DFT results

compound; space group; system; method; result; experiment
Cu6 Ga3 Zn1; P2₁/m, No. 11; -; r²SCAN; "3d orbital population per Cu atom (occupied states) 9.7; Cu 3d-band center vs. EF (occupied states) -3.51 eV; 3d orbital population per Zn atom (occupied states) 10; Zn 3d-band center vs. EF (occupied states) -7.89 eV; 4s orbital population per Ga atom (occupied states) 1.3; Ga 4s-band center vs. EF (occupied states) -7.17 eV"; -
Ca6 In2 N1 O1; Fm3̄m, No. 225; -; r²SCAN; enthalpy of formation -1.2 eV/atom; -
Pb₅Cu₂(CO₃)(SO₄)₃(OH)₆; Pmn2₁, No. 31; -; r2SCAN+rVV10 shifted to the HSE06 gap; "long-wavelength limit of the optical refractive index n∞ 1.80; electronic contribution to the dielectric constant 3.23; refractive index at a wavelength of 589 nm 1.82; birefringence in the long-wavelength limit 0.035; Δn at 589 nm 0.035; Abbe no. 48"; refractive index = 1.866 (caledonite, at 589 nm, single value)
Rh2 Sc1 Zr2; Cmcm, No. 63; -; r²SCAN; "average Sc Bader charge 1.49 e; average Zr Bader charge 0.99 e; average Rh Bader charge -1.74 e"; -
Ag3 Br6 Cu1; P2₁/c, No. 14; -; r2SCAN+rVV10; magnetic moment 0.1 Bohr magnetons per atom; -
Sc4Ti3O12; P1; -; r2SCAN shifted to the HSE06 gap; "photon energy at which the direct absorption coefficient reaches 1 μm⁻¹ 4.71 eV; theoretical absorption onset energy minus bandgap 0.15 eV; photon energy at which the direct absorption coefficient reaches 10 μm⁻¹ 4.85 eV; direct-transition absorption coefficient α(589 nm) 0.00 per μm; maximum theoretical PV efficiency for a 0.5-micrometer-thick absorber (direct absorption only) 0.0 %"; -
Ir1 Zn13; C2/m, No. 12; -; r²SCAN; "density of states at the Fermi level with spin-orbit coupling 0.20 per eV per atom; cohesive energy including spin-orbit coupling 1.94 eV/atom"; -
Cu1 Si2 Ti1; I4/mmm, No. 139; -; r²SCAN; atomic volume 14 Å3/atom; -
Y8C3O2; C2/m; -; r²SCAN; "ħω_p 2.57 eV; rms Fermi velocity ⟨v_F²⟩^(1/2) 3.21 ×10⁵ m/s; figure of merit ρ0λ 24.5 ×10⁻¹⁶ Ω m²; smallest intraband plasma frequency 2.02 eV; maximum plasma frequency 2.85 eV; product of resistivity and electron mean free path along the most favourable axis 20.2 ×10⁻¹⁶ Ω m²"; -
MgBe2TeO6; C2/c; -; r²SCAN; "DOS effective mass md* of the conduction band 0.52 m_0; effective conduction band density of states (300 K) 9.4e+18 per cm³; splitting between the lowest and second-lowest conduction bands 1.08 eV; hole eff. mass 3.3 m_0; hole DOS effective mass 4.5 m_0; NV (300 K) 2.4e+20 per cm³"; -
Au1 Sn1; P2₁/m, No. 11; -; r²SCAN; "spectral width of the hyperbolic regime 0.00 eV; average interband ε₂ between 800 and 2500 nm 46"; -
TiTa2Sb; P42/mmc; 121Sb Mössbauer spectrum; r²SCAN; "Sb isomer shift relative to InSb 3.51 mm/s; antimony nuclear quadrupole coupling e²Qq 1.33 mm/s; Vzz(Sb) -3.04 ×10²¹ V/m²"; -